DFT results

crystal & symmetry & theory & max. atomic spin moment m$_s$ [Bohr magnetons] \\
\hline
Nd2O2S & P-3m1 & v2-sregTM & 2.760 \\
CrTe$_2$I & C2/m & LDA & 3.483 \\